According to r2SCAN+rVV10, a single H atom on a pristine freestanding hexagonal SiO2 bilayer (at its deepest site) has a distance to the membrane center plane of 0.03 angstrom, a net Bader charge of hydrogen of 0.01 e, a magnetic moment in the PAW sphere of H of 0.38 μB, a smallest separation between the guest hydrogen and any oxygen atom of the host sheet of 3.03 angstrom, a smallest separation between the guest hydrogen and any silicon atom of the host sheet of 3.42 angstrom and a maximum displacement magnitude u_max among sheet atoms of 0.03 angstrom.

According to r2SCAN+rVV10, a single Bi atom on free-standing graphene with a divacancy co-doped by N and O alternating over its 4 rim sites (at the transition state for passing through) (remark: the highest hop lies on one face, not in the crossing) has an atom-to-midplane distance of the sheet of 1.16 angstrom, a net Bader charge of Bi of 1.48 e, a closest Bi–O distance of 2.12 angstrom, a closest Bi–N distance of 2.31 angstrom and an E_def of the sheet of 4.02 eV.

According to r2SCAN+rVV10, single Au adatom on a free-standing pristine 1T-PtSe2 monolayer (at the transition state for passing through) has an atom-to-midplane distance of the sheet of 0.48 angstrom, a net Bader charge of Au of 0.10 e, a Hirshfeld spin population of Au, N↑ − N↓ of 0.03 μ_B, a net magnetic moment (spin) of 1 μ_B, a closest Au–Se distance of 2.41 angstrom and a closest Au–Pt distance of 2.49 angstrom.

At the rev-vdW-DF2 level, one Ti atom on suspended single-layer 1H-NbS2 with two vertically aligned S vacancies, one per face (at the transition state for passing through) shows an atom-to-midplane distance of the sheet of 1.38 angstrom, a net Bader charge of Ti of 1.05 e, a Hirshfeld spin population of Ti, N↑ − N↓ of 0.38 μ_B, a net magnetic moment (spin) of 0.55 μ_B, a closest Ti–S distance of 2.31 angstrom and a closest Ti–Nb distance of 2.77 angstrom.

According to r2SCAN+rVV10, one Ni atom on free-standing monolayer 1T-ZrS2 with two S vacancies, one in each face and as close as they can be (at the transition state for passing through) has an atom-to-midplane distance of the sheet of 0.49 angstrom, a net Bader charge of Ni of -0.64 e, a closest Ni–Zr distance of 2.43 angstrom and an E_def of the sheet of 0.18 eV.

At the r2SCAN+rVV10 level, one Zn atom on free-standing graphene with a N-substituted C monovacancy (3 N atoms replacing the rim atoms) (where it lands) (remark: this method missed its lab check) shows an atom-to-midplane distance of the sheet of 1.45 angstrom.

According to r2SCAN+rVV10, a single Cr atom on unsupported monolayer hexagonal BN with a six-atom ring hole passivated by 6 H, one per rim atom (where it lands) (remark: this method missed its lab check) has an atom-to-midplane distance of the sheet of 2.22 angstrom.

At the r2SCAN+rVV10 level, one Br atom on suspended graphene with a hexagonal hexavacancy whose 6 edge carbons are substituted with O (at the transition state for passing through) shows a distance to the membrane center plane of 0.00 angstrom, a net Bader charge of bromine of -0.08 e, a magnetic moment in the PAW sphere of Br of 0.61 μB, a smallest separation between the guest bromine and any oxygen atom of the host sheet of 2.84 angstrom, a maximum displacement magnitude u_max among sheet atoms of 0.04 angstrom and a distortion energy of the sheet of 0.04 eV.

At the r2SCAN+rVV10 level, single W atom on freestanding monolayer h-BN with one B vacancy (where it lands) (remark: this method missed its lab check) shows an atom-to-midplane distance of the sheet of 1.32 angstrom.

According to r2SCAN+rVV10, one Li atom on free-standing pristine monolayer 1T-HfS2 (where it lands) (remark: this method missed its lab check) has an atom-to-midplane distance of the sheet of 2.69 angstrom.

At the r2SCAN+rVV10 level, one Sb adatom on free-standing monolayer 1H-MoS2 with a 21.8° pentagon-heptagon tilt boundary containing S-S bonds (at the transition state for passing through) shows an atom-to-midplane distance of the sheet of 0.71 angstrom, a net Bader charge of Sb of 1.01 e, a Hirshfeld spin population of Sb, N↑ − N↓ of 0.06 μ_B, a net magnetic moment (spin) of 1 μ_B, a closest Sb–S distance of 2.36 angstrom and a closest Sb–Mo distance of 2.70 angstrom.

At the r2SCAN+rVV10 level, one Nb atom on free-standing graphene with a Stone-Wales defect (at the transition state for passing through) shows an atom-to-midplane distance of the sheet of 0.47 angstrom, a net Bader charge of Nb of 1.81 e, a closest Nb–C distance of 1.98 angstrom and an E_def of the sheet of 10.38 eV.

At the r2SCAN+rVV10 level, Ga adatom on free-standing single-layer hexagonal BN with a four-atom vacancy (one N plus its three nearest neighbours) whose 6 rim atoms are singly H-terminated (at the transition state for passing through) shows an atom-to-midplane distance of the sheet of 0.00 angstrom, a net Bader charge of Ga of 0.07 e, a Hirshfeld spin population of Ga, N↑ − N↓ of 0.62 μ_B, a net magnetic moment (spin) of 1 μ_B, a closest Ga–H distance of 2.23 angstrom and a closest Ga–N distance of 2.41 angstrom.

According to r2SCAN+rVV10, one Y atom on free-standing graphene with a four-atom hole (one C and its three neighbours) (where it lands) (remark: this method missed its lab check) has an atom-to-midplane distance of the sheet of 1.17 angstrom.

According to r2SCAN+rVV10, isolated V atom on a suspended pristine InSe monolayer (at the transition state for passing through) (remark: the highest hop lies on one face, not in the crossing) has an atom-to-midplane distance of the sheet of 4.30 angstrom, a net Bader charge of V of 0.74 e, a closest V–Se distance of 2.55 angstrom and an E_def of the sheet of 0.16 eV.

At the r2SCAN+rVV10 level, single-atom Zr on a suspended graphene monolayer with a 21.8° misorientation tilt grain boundary built from pentagons and heptagons (where it lands) (remark: this method missed its lab check) shows an atom-to-midplane distance of the sheet of 1.65 angstrom.

According to r2SCAN+rVV10, one Ca atom on a free-standing 1H-MoS2 sheet missing one complete MoS_6 trigonal prism (at the transition state for passing through) has an atom-to-midplane distance of the sheet of 0.00 angstrom, a net Bader charge of Ca of 1.34 e, a Hirshfeld spin population of Ca, N↑ − N↓ of 0.12 μ_B, a net magnetic moment (spin) of 2 μ_B, a closest Ca–Mo distance of 3.12 angstrom and an E_def of the sheet of 0.08 eV.

According to r2SCAN+rVV10, one Al atom on free-standing pristine monolayer h-BN, at 4% biaxial tension (at the transition state for passing through) has an atom-to-midplane distance of the sheet of 1.15 angstrom, a net Bader charge of Al of 1.98 e, a Hirshfeld spin population of Al, N↑ − N↓ of 0.36 μ_B, a net magnetic moment (spin) of 1 μ_B, a closest Al–N distance of 1.88 angstrom and a closest Al–B distance of 2.07 angstrom.

At the r2SCAN+rVV10 level, lone rhodium adatom on suspended monolayer 1H-MoSe2 with a molybdenum monovacancy (at the transition state for passing through) shows an atom-to-midplane distance of the sheet of 1.95 angstrom, a net Bader charge of Rh of 0.14 e, a Hirshfeld spin population of Rh, N↑ − N↓ of 0.40 μ_B, a net magnetic moment (spin) of 3 μ_B, a closest Rh–Se distance of 2.28 angstrom and an E_def of the sheet of 0.75 eV.

According to r2SCAN+rVV10, one Cr adatom on free-standing graphene containing a V3 triple vacancy (where it lands) (remark: this method missed its lab check) has an atom-to-midplane distance of the sheet of 0.00 angstrom.

According to r2SCAN+rVV10, one V atom on suspended single-layer 1H-MoS2 with two adjacent S2 double vacancies, each an empty column (at the transition state for passing through) has an atom-to-midplane distance of the sheet of 0.44 angstrom, a net Bader charge of V of 0.98 e, a Hirshfeld spin population of V, N↑ − N↓ of 1.51 μ_B, a net magnetic moment (spin) of 3 μ_B, a closest V–Mo distance of 2.17 angstrom and a closest V–S distance of 2.42 angstrom.

At the r2SCAN+rVV10 level, Sn adatom on pristine freestanding monolayer h-BN (where it lands) (remark: this method missed its lab check) shows an atom-to-midplane distance of the sheet of 2.72 angstrom.

According to r2SCAN+rVV10, one Ar atom + free-standing SV graphene (one C vacancy) (in its physisorption well) has a distance to the membrane center plane of 3.27 angstrom, an in-plane distance from the defect centre of 0.56 angstrom, a net Bader charge of argon of 0.00 e, a smallest separation between the guest argon and any carbon atom of the host sheet of 3.45 angstrom, a maximum displacement magnitude u_max among sheet atoms of 0.04 angstrom and a net spin moment of 2 μ_B.

According to r2SCAN+rVV10, one Pb atom on a free-standing graphene membrane from which one C atom has been removed (at the transition state for passing through) has an atom-to-midplane distance of the sheet of 0.07 angstrom, a net Bader charge of Pb of 1.31 e, a Hirshfeld spin population of Pb, N↑ − N↓ of 0.00 μ_B, a net magnetic moment (spin) of 0 μ_B, a closest Pb–C distance of 1.94 angstrom and an E_def of the sheet of 4.26 eV.

According to r2SCAN+rVV10, one Zr atom on free-standing monolayer 1H-MoS2 with a 21.8° tilt boundary of pentagons and heptagons, with S-S bonds (at the transition state for passing through) has an atom-to-midplane distance of the sheet of 1.56 angstrom, a net Bader charge of Zr of 1.83 e, a closest Zr–S distance of 2.35 angstrom, a closest Zr–Mo distance of 2.95 angstrom and an E_def of the sheet of 2.82 eV.

At the r2SCAN+rVV10 level, one Ni atom on a free-standing 1H-MoS2 sheet missing one complete MoS_6 trigonal prism (where it lands) (remark: this method missed its lab check) shows an atom-to-midplane distance of the sheet of 0.00 angstrom.

According to r2SCAN+rVV10, single Mo adatom on a free-standing pristine 1T-SnS2 monolayer (where it lands) (remark: this method missed its lab check) has an atom-to-midplane distance of the sheet of 2.29 angstrom.

At the r2SCAN+rVV10 level, lone lead atom on a free-standing one-layer 1T-PtS2 membrane with two S vacancies, one in each face and as near each other as possible (at the transition state for passing through) shows an atom-to-midplane distance of the sheet of 0.17 angstrom, a net Bader charge of Pb of 0.93 e, a Hirshfeld spin population of Pb, N↑ − N↓ of 0.01 μ_B, a net magnetic moment (spin) of 0 μ_B, a closest Pb–Pt distance of 2.57 angstrom and a closest Pb–S distance of 2.60 angstrom.

According to r2SCAN+rVV10, single Ru adatom on a free-standing pristine 1T-PtS2 monolayer (at its deepest site) has an atom-to-midplane distance of the sheet of 0.50 angstrom, a net Bader charge of Ru of 0.74 e, a Hirshfeld spin population of Ru, N↑ − N↓ of 0.00 μ_B, a net magnetic moment (spin) of 0 μ_B, a closest Ru–S distance of 2.19 angstrom and a closest Ru–Pt distance of 2.57 angstrom.

According to r2SCAN+rVV10, isolated Mo atom on a suspended pristine GaS monolayer (at its deepest site) has an atom-to-midplane distance of the sheet of 0.00 angstrom, a net Bader charge of Mo of 0.15 e, a Hirshfeld spin population of Mo, N↑ − N↓ of 1.25 μ_B, a net magnetic moment (spin) of 2 μ_B, a closest Mo–Ga distance of 2.52 angstrom and a closest Mo–S distance of 2.73 angstrom.

According to r2SCAN+rVV10, one Mn atom on free-standing graphene with a divacancy whose 4 rim atoms each carry one H (at the transition state for passing through) has an atom-to-midplane distance of the sheet of 1.04 angstrom, a net Bader charge of Mn of 1.07 e, a Hirshfeld spin population of Mn, N↑ − N↓ of 3.69 μ_B, a net magnetic moment (spin) of 3 μ_B, a closest Mn–H distance of 1.83 angstrom and a closest Mn–C distance of 1.97 angstrom.

According to r2SCAN+rVV10, single Cd adatom on a free-standing pristine 1T-PtSe2 monolayer (where it lands) (remark: this method missed its lab check) has an atom-to-midplane distance of the sheet of 3.28 angstrom.